Calculated properties

Calculations on C₂Nb₃ [R3̄c, No. 167] with r²SCAN yield a CIELAB lightness L* of 79, a colour parameter a* of 1, a yellowness (b*) of 6 and a C* (CIELAB color) of 6.
With r²SCAN, we obtain for HfMgZn₆ [Amm2, No. 38] a CIELAB lightness L* of 83, a colour parameter a* of 0.00, a yellowness (b*) of 1 and a C* (CIELAB color) of 1.
With r²SCAN, we obtain for MnPdAs [P-62m] a CIELAB lightness L* of 74, a colour parameter a* of 4, a yellowness (b*) of 5 and a C* (CIELAB color) of 6.
With r2SCAN+rVV10, we obtain for BiCaCu [P6₃/mmc, No. 194] a CIELAB lightness L* of 81, a colour parameter a* of -4, a yellowness (b*) of 3 and a C* (CIELAB color) of 5.
Calculations on Ga₂IrZr₂ [P4/mnc, No. 128] with r²SCAN yield a CIELAB lightness L* of 76, a colour parameter a* of 1, a yellowness (b*) of 1 and a C* (CIELAB color) of 1.
Calculations on ordered TiNiPdIn₀.₅Al₀.₅ [P4̄m2, No. 115] with r²SCAN yield a CIELAB lightness L* of 75, a colour parameter a* of 1, a yellowness (b*) of -2 and a C* (CIELAB color) of 2.
Calculations on Sc3Zr4TaN8 [R-3m] with r²SCAN yield a CIELAB lightness L* of 94, a colour parameter a* of -14, a yellowness (b*) of 53 and a C* (CIELAB color) of 55.
With r²SCAN, we obtain for Na [P63/mmc] a CIELAB lightness L* of 98, a colour parameter a* of 0.00, a yellowness (b*) of 0.00 and a C* (CIELAB color) of 0.00.
With r²SCAN, we obtain for Ir2Cu2Zn3 [P-1] a CIELAB lightness L* of 79, a colour parameter a* of 0.00, a yellowness (b*) of 0.00 and a C* (CIELAB color) of 0.00.
Calculations on Ag₃AlIn₄La₂ [P4̄m2, No. 115] with r²SCAN yield a CIELAB lightness L* of 77, a colour parameter a* of 0.00, a yellowness (b*) of 2 and a C* (CIELAB color) of 2.
Calculations on In₂Pd₆Te [P6̄2m, No. 189] with r²SCAN yield a CIELAB lightness L* of 83, a colour parameter a* of -1, a yellowness (b*) of 12 and a C* (CIELAB color) of 12.
Calculations on Cu2Ga [P-62m] with r²SCAN yield a CIELAB lightness L* of 80, a colour parameter a* of 2, a yellowness (b*) of -5 and a C* (CIELAB color) of 5.